Computed values

DFT-LDA run on rhombohedral germanium monotelluride, +1.5% uniaxial strain parallel to [11-20] finished: strain energy = 1.450 meV/atom, applied uniaxial stress (σ > 0 for tension) = 1.200 GPa
LDA (VWN) run on HfCo2Si2 (space group I4/mmm) finished: density of states within about 0.2 eV of the Fermi energy = 0.507 states/eV per atom
PBE+U run on Fe4LaSr2O8 (space group Cmmm) finished: maximum atom-resolved spin moment = 4.060 μB
MACE-MPA-0 (machine-learned potential) run on ordered Sn0.5Ge0.5S (space group Cm) finished: formation enthalpy = -0.30 eV per atom
PET-OMat-S (machine-learned potential) run on ZrN (space group P63/mmc) finished: minimum optical phonon frequency ω_min at the Γ point (imaginary modes negative) = 167.3 cm⁻¹
MACE-MPA-0 (machine-learned potential) run on CuMo2 (space group Fm-3m) finished: formation enthalpy = 0.93 eV per atom
AM05 run on In3P2Sb (space group P3m1) finished: minimum optical phonon frequency ω_min at the Γ point (imaginary modes negative) = 35.80 cm⁻¹
DFT-LDA run on Ag2InGaTe4 (space group Aem2) finished: density of states within about 0.4 eV of the Fermi energy = 0.097 states/eV per atom, ΔE relative to the I-4 configuration = 31.75 meV/atom
DFT (PBE) run on ordered Mg0.5Hg0.5F2 (space group Cmmm), (100)-plane biaxial strain: -1.6% finished: static dielectric constant ε0 = 9.1
SCAN run on ordered PbS0.5Se0.5 (space group R-3m) (remark: doubtful: it includes the strain energy of another functional's geometry) finished: formation enthalpy = -0.59 eV per atom
MACE-MPA-0 (machine-learned potential) run on ordered Sn0.125Si0.875 (space group Cm) finished: mean atomic volume = 22.2 Å³/atom
MACE-MPA-0 (machine-learned potential) run on ordered In0.5Al0.5Sb (space group R3m), (0001)-plane biaxial strain: -0.75% finished: mean atomic volume = 32.5 Å³/atom
MACE-MPA-0 (machine-learned potential) run on AlAuEr (space group F-43m) finished: minimum optical phonon frequency ω_min at the Γ point (imaginary modes negative) = 112.6 cm⁻¹
DFT (r2SCAN) run on SbNbO4 (space group Cmmm) finished: mh* (harmonic average over directions) = 0.797 m0
PBE+D4 run on K4P3Br3 (space group Cm), at 4.5 GPa finished: mean atomic volume = 26.8 Å³/atom
hybrid DFT (HSE06) run on TiSn2SiO8 (space group P-1) finished: theoretical minimum vertical band gap = 3.748 eV